Relaxed structures from a DFT study of B in place of Ga at the 180° domain wall on (11-20) in wurtzite GaN

They can include metastable forms and reference structures, such as a clean host or a free molecule. Learned potentials proposed many of the starting structures, and made any amorphous part.

The defect with the wall at one place (BGa119N120), relaxed in r2SCAN+rVV10:
240
Lattice="10.3488 0 0 0 11.0052 0 0.0009 2.7505 23.9383" pbc="T T T"
N 2.854 3.035 0.839
N 8.031 3.031 0.835
Ga 4.831 3.052 0.845
Ga 10.008 3.052 0.835
Ga 2.244 4.841 0.848
Ga 7.421 4.838 0.847
N 0.266 4.859 0.841
N 5.443 4.858 0.843
N 2.854 8.538 0.842
N 8.03 8.535 0.841
Ga 4.831 8.555 0.848
Ga 10.007 8.555 0.844
Ga 2.243 10.344 0.845
Ga 7.42 10.342 0.846
N 0.265 10.363 0.835
N 5.442 10.361 0.841
N 2.865 0.282 2.412
Ga 4.809 0.281 2.406
N 8.04 0.281 2.412
Ga 9.984 0.281 2.404
N 0.278 2.11 2.407
Ga 2.222 2.11 2.405
N 5.454 2.109 2.411
Ga 7.398 2.109 2.403
N 2.865 5.784 2.414
Ga 4.81 5.783 2.408
N 8.041 5.782 2.414
Ga 9.984 5.783 2.409
N 0.278 7.612 2.412
Ga 2.222 7.612 2.407
N 5.453 7.611 2.413
Ga 7.397 7.611 2.407
N 2.86 3.026 4
Ga 4.81 3.032 4
N 8.035 3.025 3.999
Ga 9.984 3.032 4
N 0.273 4.867 4.007
Ga 2.222 4.861 4.004
N 5.448 4.866 4.003
Ga 7.397 4.86 4.003
N 2.861 8.529 4.001
Ga 4.81 8.534 4.001
N 8.035 8.528 4.001
Ga 9.984 8.534 4.002
N 0.273 10.369 4.001
Ga 2.222 10.364 4.001
N 5.448 10.369 4
Ga 7.397 10.363 4
N 0.278 2.11 5.592
Ga 2.222 2.11 5.595
N 5.453 2.109 5.588
Ga 7.397 2.108 5.595
N 2.864 5.783 5.594
Ga 4.809 5.783 5.598
N 8.041 5.782 5.593
Ga 9.984 5.783 5.606
N 0.279 7.611 5.591
Ga 2.222 7.612 5.596
N 5.453 7.61 5.589
Ga 7.397 7.61 5.596
N 2.865 11.287 5.589
Ga 4.809 11.286 5.595
N 8.041 11.286 5.589
Ga 9.984 11.286 5.597
N 2.854 3.037 7.16
N 8.031 3.031 7.161
Ga 4.831 3.054 7.153
Ga 10.008 3.053 7.161
Ga 2.239 4.843 7.162
Ga 7.421 4.838 7.16
N 0.261 4.863 7.182
N 5.445 4.859 7.164
N 2.855 8.537 7.16
N 8.031 8.534 7.162
Ga 4.832 8.554 7.153
Ga 10.008 8.553 7.159
Ga 2.243 10.344 7.155
Ga 7.42 10.341 7.154
N 0.266 10.362 7.165
N 5.443 10.36 7.158
Ga 2.922 2.091 8.859
N 4.899 2.107 8.851
Ga 8.097 2.088 8.861
N 10.074 2.113 8.866
Ga 0.336 5.801 8.895
N 2.311 5.785 8.863
Ga 5.512 5.802 8.865
N 7.492 5.781 8.863
Ga 2.921 7.591 8.859
N 4.9 7.607 8.851
Ga 8.099 7.589 8.862
N 10.075 7.609 8.862
Ga 0.337 11.31 8.866
N 2.312 11.29 8.852
Ga 5.51 11.306 8.857
N 7.488 11.287 8.853
Ga 0.359 3.033 10.437
N 2.302 3.032 10.425
Ga 5.533 3.03 10.416
N 7.476 3.03 10.425
Ga 2.945 4.859 10.426
N 4.89 4.858 10.429
Ga 8.121 4.856 10.433
Ga 0.358 8.539 10.425
N 2.302 8.538 10.421
Ga 5.532 8.536 10.414
N 7.475 8.536 10.424
Ga 2.944 10.365 10.416
N 4.888 10.363 10.421
Ga 8.122 10.364 10.418
N 10.065 10.371 10.435
N 10.066 4.862 10.484
Ga 2.943 2.112 12.014
N 4.895 2.113 12.01
Ga 8.119 2.116 12.018
N 10.071 2.137 12.048
N 2.299 5.784 12.009
Ga 5.526 5.773 12.026
N 7.489 5.768 12.032
Ga 2.949 7.611 12.005
N 4.899 7.611 12.004
Ga 8.111 7.608 12.009
N 10.057 7.613 12.004
Ga 0.354 11.283 12.037
N 2.304 11.282 12.01
Ga 5.534 11.283 12.011
N 7.486 11.282 12.013
Ga 0.358 5.794 12.088
N 2.298 3.029 13.596
Ga 5.525 3.047 13.593
Ga 0.356 3.082 13.643
N 7.489 3.057 13.595
Ga 2.868 4.879 13.622
N 4.834 4.868 13.604
Ga 8.166 4.887 13.636
Ga 0.356 8.455 13.616
N 2.298 8.523 13.587
Ga 5.525 8.514 13.604
N 7.488 8.511 13.612
Ga 8.118 10.349 13.597
N 10.069 10.31 13.611
Ga 2.942 10.353 13.591
N 4.894 10.353 13.59
N 10.15 4.99 13.822
Ga 2.948 2.106 15.174
N 4.898 2.11 15.174
Ga 8.111 2.11 15.174
N 10.058 2.095 15.174
B 0.351 5.775 15.174
N 2.026 5.777 15.174
Ga 5.505 5.778 15.174
N 7.434 5.778 15.174
N 10.149 7.342 15.174
Ga 2.867 7.572 15.174
N 4.833 7.592 15.174
Ga 8.167 7.556 15.174
Ga 0.358 11.268 15.174
N 2.308 11.279 15.174
Ga 5.53 11.279 15.174
N 7.477 11.282 15.174
N 10.15 4.99 16.526
Ga 0.356 3.082 16.705
Ga 2.867 4.879 16.726
N 4.833 4.868 16.744
Ga 8.167 4.887 16.711
Ga 0.356 8.455 16.731
Ga 5.525 8.514 16.743
N 7.488 8.511 16.735
N 10.069 10.31 16.736
N 2.298 3.029 16.751
Ga 5.525 3.048 16.754
N 7.489 3.057 16.753
N 2.298 8.523 16.761
Ga 8.118 10.348 16.75
Ga 2.942 10.353 16.756
N 4.894 10.353 16.757
Ga 2.941 2.114 18.336
N 4.894 2.112 18.337
Ga 8.118 2.118 18.332
N 10.07 2.136 18.299
Ga 0.356 5.792 18.264
N 2.299 5.784 18.34
Ga 5.524 5.771 18.325
N 7.488 5.769 18.315
Ga 2.947 7.612 18.346
N 4.898 7.61 18.343
Ga 8.11 7.61 18.341
N 10.056 7.611 18.344
Ga 0.353 11.281 18.314
N 2.303 11.283 18.337
Ga 5.533 11.281 18.339
N 7.485 11.283 18.334
Ga 0.358 3.03 19.906
N 2.307 3.026 19.927
Ga 5.531 3.028 19.926
N 7.481 3.024 19.927
Ga 2.943 4.861 19.918
N 4.895 4.863 19.923
Ga 8.118 4.859 19.909
N 10.069 4.866 19.869
Ga 0.357 8.537 19.918
N 2.307 8.532 19.931
Ga 5.531 8.533 19.929
N 7.479 8.532 19.928
Ga 2.943 10.367 19.927
N 4.893 10.368 19.93
Ga 8.12 10.367 19.924
N 10.069 10.377 19.917
Ga 0.356 5.782 21.487
N 2.3 5.782 21.508
Ga 5.534 5.782 21.516
N 7.479 5.782 21.503
Ga 2.944 7.61 21.522
N 4.888 7.609 21.517
Ga 8.121 7.61 21.519
N 10.064 7.612 21.507
Ga 0.359 11.289 21.515
N 2.301 11.287 21.517
Ga 5.533 11.286 21.524
N 7.476 11.286 21.515
Ga 2.945 13.114 21.521
N 4.888 13.113 21.517
Ga 8.121 13.113 21.519
N 10.064 13.118 21.502
N 2.312 3.035 23.085
N 7.488 3.033 23.084
Ga 0.337 3.054 23.071
Ga 5.51 3.053 23.08
Ga 2.921 4.842 23.076
Ga 8.098 4.839 23.071
N 4.9 4.859 23.082
N 10.074 4.862 23.063
N 2.313 8.536 23.087
N 7.488 8.534 23.085
Ga 0.336 8.553 23.076
Ga 5.511 8.553 23.082
Ga 2.922 10.342 23.081
Ga 8.098 10.341 23.079
N 4.9 10.359 23.087
N 10.075 10.361 23.081

The defect with the wall at one place (BGa119N120), relaxed in r2SCAN+rVV10:
240
Lattice="10.3488 0 0 0 11.0052 0 0.0009 2.7505 23.9383" pbc="T T T"
N 2.856 3.034 0.858
N 8.031 3.037 0.858
Ga 4.833 3.053 0.862
Ga 10.007 3.057 0.871
Ga 2.246 4.84 0.867
Ga 7.422 4.843 0.864
N 0.269 4.865 0.871
N 5.444 4.859 0.856
N 2.852 8.533 0.869
N 8.033 8.537 0.868
Ga 4.832 8.554 0.87
Ga 10.008 8.553 0.901
Ga 2.245 10.341 0.867
Ga 7.422 10.343 0.864
N 0.269 10.361 0.867
N 5.444 10.36 0.857
N 2.869 0.283 2.429
Ga 4.811 0.282 2.42
N 8.042 0.285 2.427
Ga 9.985 0.286 2.431
N 0.279 2.118 2.44
Ga 2.222 2.111 2.423
N 5.455 2.11 2.426
Ga 7.4 2.112 2.422
N 2.868 5.782 2.43
Ga 4.811 5.782 2.421
N 8.042 5.784 2.43
Ga 9.984 5.785 2.443
Ga 2.223 7.608 2.438
N 5.453 7.61 2.434
Ga 7.399 7.611 2.432
N 0.278 7.613 2.49
N 2.858 3.028 4.019
Ga 4.81 3.029 4.017
N 8.04 3.029 4.016
Ga 9.989 3.029 4.042
Ga 2.224 4.868 4.024
N 5.449 4.865 4.016
Ga 7.401 4.864 4.02
N 2.855 8.519 4.038
Ga 4.817 8.524 4.032
N 8.044 8.535 4.014
N 0.287 10.364 4.01
Ga 2.232 10.36 4.015
N 5.445 10.362 4.01
Ga 7.395 10.363 4.01
N 0.273 4.889 4.054
Ga 9.986 8.546 4.094
N 0.275 2.057 5.617
Ga 2.226 2.095 5.603
N 5.45 2.099 5.596
Ga 7.402 2.099 5.597
N 2.855 5.809 5.601
Ga 4.819 5.799 5.598
N 8.045 5.78 5.602
Ga 9.987 5.834 5.648
Ga 2.177 7.639 5.642
N 5.51 7.62 5.61
Ga 7.476 7.631 5.628
Ga 9.988 11.207 5.622
N 2.856 11.263 5.618
Ga 4.819 11.266 5.61
N 8.046 11.275 5.592
N 0.194 7.742 5.828
N 2.866 3.029 7.179
Ga 4.814 3.026 7.18
N 8.036 3.025 7.18
Ga 9.986 3.014 7.18
N 0.286 4.846 7.18
Ga 2.233 4.861 7.18
N 5.446 4.861 7.179
Ga 7.396 4.858 7.18
N 2.91 8.53 7.18
Ga 4.839 8.529 7.18
N 8.319 8.529 7.18
B 9.993 8.527 7.18
N 0.195 10.094 7.18
Ga 2.177 10.307 7.18
N 5.511 10.344 7.18
Ga 7.477 10.324 7.18
N 0.194 7.742 8.533
N 0.275 2.056 8.742
Ga 9.988 5.834 8.71
Ga 2.177 7.639 8.717
N 5.511 7.62 8.749
Ga 7.477 7.63 8.732
Ga 9.988 11.206 8.736
N 2.856 11.263 8.741
Ga 4.819 11.266 8.748
Ga 2.226 2.095 8.756
N 5.45 2.099 8.763
Ga 7.402 2.099 8.761
N 2.855 5.809 8.758
Ga 4.819 5.8 8.76
N 8.046 5.78 8.757
N 8.046 11.274 8.767
N 2.859 3.03 10.339
Ga 4.812 3.027 10.345
N 8.041 3.03 10.343
Ga 9.991 3.027 10.319
N 0.274 4.888 10.305
Ga 2.226 4.87 10.337
N 5.45 4.864 10.342
Ga 7.403 4.865 10.341
N 2.856 8.521 10.321
Ga 4.819 8.523 10.33
N 8.045 8.536 10.345
Ga 9.988 8.544 10.27
N 0.288 10.363 10.349
Ga 2.234 10.362 10.347
N 5.446 10.361 10.349
Ga 7.397 10.364 10.352
N 0.275 2.123 11.922
Ga 2.224 2.113 11.93
N 5.451 2.115 11.935
Ga 7.402 2.114 11.932
N 2.864 5.776 11.932
Ga 4.813 5.78 11.932
N 8.037 5.778 11.932
Ga 9.986 5.782 11.911
N 0.275 7.618 11.875
Ga 2.226 7.61 11.915
N 5.449 7.615 11.928
Ga 7.401 7.612 11.923
N 2.865 11.284 11.933
Ga 4.814 11.285 11.934
N 8.038 11.284 11.936
Ga 9.987 11.289 11.923
N 2.868 3.032 13.52
Ga 4.812 3.033 13.529
N 8.043 3.034 13.522
Ga 9.986 3.036 13.521
N 0.28 4.865 13.507
Ga 2.224 4.86 13.525
N 5.456 4.859 13.522
Ga 7.399 4.861 13.526
N 2.866 8.534 13.508
Ga 4.811 8.534 13.521
N 8.045 8.534 13.513
Ga 9.988 8.534 13.492
N 0.281 10.364 13.513
Ga 2.224 10.362 13.525
N 5.456 10.361 13.522
Ga 7.4 10.362 13.528
N 0.27 2.108 15.086
Ga 2.247 2.087 15.084
N 5.445 2.106 15.093
Ga 7.422 2.089 15.086
N 2.857 5.785 15.09
Ga 4.835 5.805 15.085
N 8.032 5.787 15.09
Ga 10.008 5.806 15.076
N 0.27 7.614 15.069
Ga 2.247 7.591 15.076
N 5.445 7.611 15.088
Ga 7.424 7.594 15.081
N 2.856 11.286 15.091
Ga 4.834 11.305 15.087
N 8.032 11.288 15.092
Ga 10.009 11.305 15.082
N 2.314 3.033 16.784
N 7.49 3.035 16.785
Ga 0.337 3.052 16.788
Ga 5.513 3.053 16.791
Ga 2.925 4.839 16.789
Ga 8.101 4.841 16.789
N 4.902 4.859 16.784
N 10.079 4.861 16.779
N 2.313 8.534 16.779
N 7.49 8.537 16.782
Ga 0.336 8.554 16.779
Ga 5.513 8.555 16.788
Ga 2.923 10.341 16.791
Ga 8.101 10.343 16.791
N 4.901 10.36 16.786
N 10.078 10.362 16.784
Ga 2.947 2.108 18.35
Ga 0.361 5.784 18.348
Ga 5.535 5.784 18.349
Ga 2.947 7.611 18.347
Ga 8.123 7.612 18.348
N 4.891 2.108 18.356
Ga 8.122 2.109 18.35
N 10.066 2.109 18.355
N 2.304 5.783 18.355
N 7.479 5.784 18.355
N 4.891 7.611 18.354
N 10.067 7.612 18.35
Ga 0.36 11.285 18.352
N 2.304 11.285 18.357
Ga 5.535 11.285 18.351
N 7.479 11.286 18.358
Ga 0.361 3.031 19.945
N 2.31 3.025 19.945
Ga 5.535 3.031 19.944
N 7.484 3.026 19.945
Ga 2.948 4.86 19.944
N 4.897 4.866 19.944
Ga 8.122 4.861 19.944
N 10.071 4.867 19.944
Ga 0.361 8.534 19.943
N 2.309 8.528 19.943
Ga 5.535 8.534 19.943
N 7.484 8.529 19.943
Ga 2.948 10.363 19.947
N 4.897 10.369 19.947
Ga 8.122 10.363 19.948
N 10.072 10.369 19.951
Ga 0.361 5.784 21.54
N 2.304 5.783 21.532
Ga 5.535 5.784 21.538
N 7.479 5.785 21.533
Ga 2.947 7.611 21.538
N 4.891 7.611 21.532
Ga 8.122 7.613 21.539
N 10.066 7.613 21.535
Ga 0.361 11.285 21.549
N 2.304 11.285 21.537
Ga 5.536 11.285 21.542
N 7.481 11.286 21.538
Ga 2.947 13.113 21.54
N 4.891 13.113 21.532
Ga 8.122 13.114 21.539
N 10.066 13.114 21.535
N 2.314 3.031 23.106
N 7.49 3.035 23.104
Ga 0.336 3.05 23.103
Ga 5.513 3.052 23.097
Ga 2.924 4.838 23.098
Ga 8.101 4.841 23.098
N 4.901 4.857 23.102
N 10.079 4.859 23.109
N 2.314 8.534 23.105
N 7.491 8.54 23.104
Ga 0.337 8.556 23.105
Ga 5.513 8.556 23.097
Ga 2.923 10.341 23.104
Ga 8.106 10.345 23.106
N 4.9 10.361 23.107
N 10.084 10.365 23.126

The defect with the wall at one place (BGa119N120), relaxed in r2SCAN+rVV10:
240
Lattice="10.3488 0 0 0 11.0052 0 0.0009 2.7505 23.9383" pbc="T T T"
N 2.853 3.033 0.847
N 8.029 3.032 0.847
N 0.266 4.859 0.846
N 5.441 4.858 0.846
N 2.853 8.536 0.846
N 8.029 8.535 0.845
N 5.442 10.361 0.849
Ga 4.831 3.052 0.852
Ga 10.006 3.051 0.854
Ga 2.243 4.84 0.852
Ga 7.419 4.839 0.852
Ga 4.831 8.555 0.851
Ga 10.006 8.554 0.851
Ga 2.243 10.342 0.856
Ga 7.42 10.341 0.855
N 0.266 10.362 0.853
N 2.864 0.28 2.423
Ga 4.808 0.28 2.415
N 8.04 0.279 2.422
Ga 9.983 0.279 2.423
N 0.278 2.108 2.421
Ga 2.221 2.108 2.413
N 5.452 2.107 2.417
Ga 7.396 2.107 2.412
N 2.864 5.784 2.418
Ga 4.808 5.783 2.411
N 8.04 5.783 2.417
Ga 9.983 5.783 2.414
N 0.277 7.612 2.421
Ga 2.221 7.612 2.412
N 5.452 7.611 2.417
Ga 7.396 7.611 2.411
N 2.859 3.026 4.007
Ga 4.808 3.031 4.005
N 8.034 3.024 4.007
Ga 9.983 3.03 4.011
N 0.272 4.866 4.01
Ga 2.221 4.86 4.007
N 5.446 4.865 4.005
Ga 7.395 4.858 4.005
N 2.859 8.529 4.006
Ga 4.808 8.535 4.005
N 8.034 8.528 4.006
Ga 9.982 8.535 4.012
N 0.271 10.371 4.027
Ga 2.22 10.364 4.013
N 5.446 10.369 4.011
Ga 7.396 10.363 4.012
N 0.278 2.109 5.602
Ga 2.221 2.11 5.603
N 5.452 2.106 5.591
Ga 7.396 2.105 5.6
N 2.863 5.785 5.595
Ga 4.807 5.784 5.599
N 8.04 5.782 5.591
Ga 9.983 5.785 5.604
N 0.278 7.614 5.603
Ga 2.222 7.613 5.601
N 5.451 7.611 5.593
Ga 7.395 7.609 5.6
N 2.86 11.285 5.605
Ga 4.806 11.284 5.607
N 8.04 11.283 5.603
Ga 9.983 11.285 5.631
N 2.858 3.041 7.162
N 8.026 3.032 7.165
Ga 4.837 3.055 7.154
Ga 10.005 3.055 7.166
Ga 2.238 4.844 7.162
Ga 7.421 4.84 7.157
N 0.26 4.867 7.177
N 5.445 4.86 7.161
N 2.852 8.542 7.165
N 8.03 8.527 7.165
Ga 4.829 8.556 7.158
Ga 10.007 8.551 7.174
Ga 2.23 10.345 7.173
Ga 7.423 10.335 7.169
N 0.25 10.364 7.221
N 5.447 10.359 7.17
N 4.911 2.101 8.848
Ga 2.932 2.089 8.855
Ga 8.09 2.078 8.857
N 10.062 2.098 8.853
Ga 0.332 5.806 8.887
N 2.308 5.79 8.859
Ga 5.513 5.803 8.86
N 7.494 5.783 8.858
Ga 2.919 7.596 8.863
N 4.901 7.609 8.856
Ga 8.096 7.594 8.87
N 10.075 7.635 8.895
Ga 0.345 11.314 8.941
N 2.31 11.297 8.859
Ga 5.506 11.294 8.874
N 7.501 11.268 8.874
Ga 0.359 2.958 10.436
N 2.296 3.027 10.413
Ga 5.529 3.015 10.424
N 7.485 3.01 10.438
Ga 2.946 4.848 10.412
N 4.89 4.846 10.415
Ga 8.121 4.84 10.415
N 10.065 4.804 10.436
N 2.294 8.536 10.423
Ga 5.528 8.553 10.412
N 7.484 8.562 10.422
Ga 2.873 10.377 10.446
N 4.831 10.366 10.43
Ga 0.358 8.587 10.464
Ga 8.172 10.383 10.456
N 10.148 10.486 10.652
N 10.152 1.84 11.998
Ga 2.869 2.069 11.999
N 4.835 2.09 11.995
Ga 8.17 2.05 11.998
Ga 0.36 5.766 11.999
N 2.309 5.775 11.997
Ga 5.532 5.777 11.998
N 7.479 5.777 11.995
Ga 2.95 7.607 11.999
N 4.899 7.612 11.996
Ga 8.113 7.609 11.999
N 10.059 7.597 11.998
B 0.354 11.278 12.003
N 2.028 11.28 11.999
Ga 5.509 11.281 11.998
N 7.437 11.279 11.995
N 10.152 10.493 13.352
Ga 0.357 8.584 13.528
Ga 2.869 10.381 13.55
Ga 8.168 10.389 13.534
Ga 0.357 2.952 13.554
N 2.3 3.02 13.585
Ga 5.526 3.011 13.565
N 7.489 3.007 13.558
Ga 2.943 4.85 13.579
N 4.895 4.849 13.579
Ga 8.119 4.845 13.572
N 10.07 4.806 13.56
N 2.3 8.531 13.575
Ga 5.526 8.549 13.577
N 7.49 8.559 13.575
N 4.835 10.37 13.566
Ga 0.354 5.778 15.137
N 10.071 7.638 15.122
Ga 0.358 11.294 15.088
Ga 5.526 11.273 15.147
N 7.489 11.271 15.138
Ga 2.949 2.109 15.169
N 4.899 2.107 15.166
Ga 8.112 2.107 15.164
N 10.058 2.108 15.167
N 2.304 5.78 15.161
Ga 5.534 5.778 15.162
N 7.487 5.779 15.156
Ga 2.943 7.615 15.159
N 4.896 7.614 15.16
Ga 8.12 7.62 15.154
N 2.3 11.286 15.163
Ga 0.357 3.033 16.743
Ga 8.12 4.865 16.749
N 10.07 4.873 16.739
Ga 0.358 8.531 16.731
N 2.308 8.529 16.75
N 7.482 8.527 16.749
Ga 2.943 10.364 16.743
N 4.896 10.364 16.745
Ga 8.119 10.362 16.735
N 10.07 10.367 16.692
N 2.307 3.03 16.753
Ga 5.531 3.029 16.753
N 7.48 3.029 16.75
Ga 2.943 4.865 16.751
N 4.894 4.864 16.752
Ga 5.532 8.528 16.751
Ga 2.943 2.11 18.343
N 4.894 2.11 18.343
Ga 8.119 2.111 18.339
N 10.069 2.113 18.334
Ga 0.357 5.782 18.335
N 2.307 5.78 18.343
Ga 5.531 5.779 18.343
N 7.482 5.779 18.341
Ga 2.944 7.614 18.341
N 4.894 7.614 18.342
Ga 8.119 7.614 18.339
N 10.069 7.619 18.328
Ga 0.355 11.28 18.308
N 2.305 11.28 18.334
Ga 5.532 11.28 18.336
N 7.484 11.28 18.33
Ga 0.358 3.028 19.926
N 2.307 3.025 19.934
Ga 5.532 3.028 19.931
N 7.482 3.025 19.931
Ga 2.944 4.861 19.93
N 4.894 4.863 19.934
Ga 8.12 4.86 19.929
N 10.069 4.865 19.927
Ga 0.358 8.534 19.921
N 2.307 8.529 19.932
Ga 5.532 8.532 19.93
N 7.482 8.529 19.93
Ga 2.943 10.364 19.925
N 4.894 10.367 19.929
Ga 8.12 10.364 19.922
N 10.07 10.37 19.911
Ga 0.358 5.783 21.524
N 2.302 5.782 21.521
Ga 5.533 5.782 21.527
N 7.477 5.782 21.52
Ga 2.945 7.61 21.526
N 4.889 7.61 21.52
Ga 8.121 7.61 21.525
N 10.064 7.612 21.514
Ga 0.358 11.285 21.515
N 2.301 11.285 21.517
Ga 5.533 11.285 21.524
N 7.477 11.284 21.515
Ga 2.945 13.112 21.528
N 4.889 13.112 21.522
Ga 8.12 13.112 21.526
N 10.064 13.113 21.519
Ga 0.335 3.05 23.087
N 2.312 3.031 23.093
N 7.488 3.031 23.092
Ga 5.511 3.05 23.087
Ga 2.922 4.838 23.086
Ga 8.098 4.838 23.085
N 4.899 4.857 23.092
N 10.075 4.857 23.09
N 2.312 8.535 23.091
N 7.488 8.535 23.09
Ga 0.336 8.554 23.082
Ga 5.51 8.554 23.085
Ga 2.922 10.342 23.083
Ga 8.098 10.341 23.082
N 4.9 10.36 23.09
N 10.075 10.361 23.085

The defect with the wall at one place (BGa119N120), relaxed in r2SCAN+rVV10:
240
Lattice="10.3488 0 0 0 11.0052 0 0.0009 2.7505 23.9383" pbc="T T T"
N 2.855 3.034 0.847
N 8.03 3.032 0.849
N 0.268 4.859 0.846
N 5.443 4.857 0.847
N 2.855 8.536 0.846
N 8.031 8.535 0.846
Ga 4.833 3.051 0.853
Ga 10.007 3.051 0.854
Ga 2.245 4.84 0.852
Ga 7.421 4.839 0.853
Ga 4.833 8.554 0.853
Ga 10.008 8.554 0.852
Ga 2.245 10.342 0.855
Ga 7.421 10.342 0.857
N 0.268 10.362 0.853
N 5.444 10.36 0.85
N 2.867 0.28 2.421
Ga 4.811 0.279 2.416
N 8.042 0.279 2.425
Ga 9.985 0.28 2.423
N 0.28 2.108 2.42
Ga 2.223 2.108 2.412
N 5.455 2.107 2.419
Ga 7.398 2.107 2.414
N 2.867 5.784 2.417
Ga 4.811 5.783 2.412
N 8.041 5.782 2.42
Ga 9.985 5.784 2.413
N 0.279 7.613 2.421
Ga 2.223 7.611 2.412
N 5.454 7.611 2.418
Ga 7.398 7.611 2.412
N 2.863 3.027 4.005
Ga 4.813 3.028 4.01
N 8.038 3.024 4.01
Ga 9.987 3.028 4.013
N 0.275 4.865 4.01
Ga 2.225 4.862 4.008
N 5.45 4.863 4.006
Ga 7.4 4.86 4.011
N 2.862 8.531 4.007
Ga 4.812 8.532 4.01
N 8.037 8.528 4.008
Ga 9.987 8.534 4.015
N 0.274 10.37 4.026
Ga 2.225 10.366 4.013
N 5.451 10.367 4.012
Ga 7.402 10.364 4.019
N 0.277 2.114 5.604
Ga 2.227 2.112 5.594
N 5.452 2.111 5.598
Ga 7.401 2.108 5.599
N 2.863 5.781 5.595
Ga 4.813 5.78 5.594
N 8.037 5.776 5.601
Ga 9.986 5.784 5.6
N 0.275 7.619 5.607
Ga 2.225 7.615 5.597
N 5.448 7.615 5.599
Ga 7.398 7.611 5.596
N 2.864 11.281 5.602
Ga 4.816 11.281 5.604
N 8.038 11.277 5.614
Ga 9.987 11.283 5.626
N 2.875 3.042 7.178
Ga 4.819 3.029 7.193
N 8.041 3.027 7.193
Ga 9.983 3.038 7.194
N 0.28 4.869 7.195
Ga 2.224 4.866 7.19
N 5.457 4.859 7.185
Ga 7.4 4.857 7.198
N 2.865 8.534 7.19
Ga 4.811 8.533 7.195
N 8.04 8.529 7.185
Ga 9.981 8.533 7.205
N 0.278 10.36 7.232
Ga 2.219 10.36 7.192
N 5.459 10.361 7.2
Ga 7.408 10.358 7.215
N 0.273 2.111 8.745
Ga 2.244 2.102 8.733
Ga 4.83 5.804 8.747
N 5.455 2.088 8.751
Ga 7.434 2.066 8.756
N 2.851 5.795 8.754
N 8.034 5.781 8.764
Ga 10.01 5.799 8.774
N 0.245 7.632 8.794
Ga 2.227 7.599 8.757
N 5.448 7.608 8.757
Ga 7.424 7.59 8.754
N 2.836 11.299 8.75
Ga 4.806 11.299 8.758
N 8.076 11.267 8.783
Ga 10.05 11.313 8.828
N 2.307 3.03 10.436
Ga 2.92 4.829 10.443
N 4.9 4.839 10.433
N 2.3 8.547 10.445
Ga 5.5 8.575 10.443
N 7.494 8.562 10.437
Ga 0.336 2.973 10.474
Ga 5.503 3.028 10.452
N 7.495 3.004 10.459
Ga 8.093 4.814 10.451
N 10.068 4.793 10.457
Ga 0.337 8.621 10.495
Ga 2.829 10.375 10.463
N 4.823 10.36 10.459
Ga 8.143 10.357 10.495
N 10.149 10.498 10.663
N 10.142 1.836 11.998
Ga 8.169 2.047 11.995
Ga 2.869 2.068 11.995
N 4.827 2.083 11.999
Ga 0.357 5.769 11.987
N 2.3 5.785 11.997
Ga 5.529 5.778 11.99
N 7.47 5.781 11.998
Ga 2.948 7.61 11.991
N 4.891 7.606 11.997
Ga 8.111 7.606 11.99
N 10.051 7.595 11.994
B 0.35 11.279 11.99
N 2.016 11.289 11.997
Ga 5.503 11.282 11.994
N 7.426 11.283 12.001
N 10.147 10.491 13.352
Ga 0.355 8.584 13.529
Ga 2.867 10.381 13.548
Ga 8.165 10.386 13.538
Ga 0.355 2.955 13.556
N 2.297 3.021 13.584
Ga 5.525 3.013 13.567
N 7.488 3.006 13.558
Ga 8.118 4.843 13.575
N 10.068 4.81 13.557
Ga 2.941 4.851 13.579
N 4.892 4.85 13.578
N 2.297 8.531 13.573
Ga 5.524 8.55 13.578
N 7.487 8.556 13.573
N 4.832 10.37 13.568
Ga 0.352 5.778 15.135
N 10.068 7.638 15.121
Ga 0.355 11.294 15.086
Ga 5.523 11.273 15.147
N 7.486 11.271 15.139
Ga 2.946 2.11 15.168
N 4.897 2.107 15.165
Ga 8.109 2.107 15.164
N 10.055 2.108 15.166
N 2.302 5.781 15.159
Ga 5.531 5.777 15.16
N 7.484 5.779 15.156
Ga 2.94 7.617 15.157
N 4.893 7.614 15.159
Ga 8.116 7.62 15.152
N 2.297 11.287 15.161
Ga 0.355 3.033 16.743
Ga 8.118 4.865 16.749
N 10.068 4.873 16.739
Ga 0.356 8.531 16.73
N 2.306 8.529 16.749
N 7.48 8.527 16.748
Ga 2.941 10.364 16.742
N 4.894 10.364 16.746
Ga 8.117 10.362 16.735
N 10.069 10.368 16.692
N 2.306 3.03 16.753
Ga 5.529 3.029 16.753
N 7.478 3.029 16.751
Ga 2.941 4.866 16.75
N 4.892 4.864 16.752
Ga 5.53 8.528 16.75
Ga 2.941 2.111 18.342
N 4.892 2.11 18.343
Ga 8.118 2.111 18.34
N 10.068 2.113 18.334
Ga 0.356 5.782 18.335
N 2.305 5.78 18.342
Ga 5.53 5.779 18.343
N 7.481 5.779 18.341
Ga 2.942 7.615 18.34
N 4.893 7.614 18.342
Ga 8.118 7.614 18.339
N 10.068 7.619 18.328
Ga 0.354 11.281 18.307
N 2.304 11.28 18.333
Ga 5.531 11.28 18.336
N 7.483 11.28 18.33
Ga 0.357 3.028 19.926
N 2.306 3.026 19.933
Ga 5.531 3.028 19.931
N 7.481 3.025 19.932
Ga 2.944 4.861 19.93
N 4.894 4.863 19.934
Ga 8.119 4.86 19.929
N 10.069 4.865 19.927
Ga 0.357 8.534 19.921
N 2.307 8.529 19.931
Ga 5.532 8.532 19.93
N 7.482 8.529 19.931
Ga 2.943 10.364 19.924
N 4.894 10.367 19.929
Ga 8.12 10.364 19.922
N 10.07 10.37 19.911
Ga 0.359 5.783 21.523
N 2.302 5.783 21.52
Ga 5.533 5.782 21.527
N 7.477 5.782 21.52
Ga 2.946 7.611 21.525
N 4.889 7.61 21.52
Ga 8.121 7.61 21.525
N 10.064 7.612 21.514
Ga 0.358 11.285 21.515
N 2.302 11.285 21.517
Ga 5.533 11.284 21.524
N 7.478 11.284 21.516
Ga 2.946 13.112 21.527
N 4.889 13.112 21.522
Ga 8.121 13.112 21.527
N 10.064 13.113 21.519
N 2.313 3.032 23.093
Ga 5.512 3.05 23.088
N 7.489 3.031 23.094
Ga 0.336 3.05 23.087
Ga 2.923 4.838 23.086
Ga 8.098 4.838 23.086
N 4.901 4.856 23.092
N 10.076 4.858 23.09
N 2.313 8.536 23.09
N 7.489 8.535 23.091
Ga 0.336 8.554 23.082
Ga 5.511 8.553 23.085
Ga 2.923 10.342 23.083
Ga 8.099 10.341 23.083
N 4.901 10.36 23.09
N 10.076 10.362 23.085
